Computed values

- monoclinic HNaTe (P2_1/m, monoclinic): r2SCAN+rVV10 mass density 3.59 g/cm^3, signed distance to the hull of all other phases (positive above) 89 meV per atom, cohesive energy of the solid 2.47 eV atom⁻¹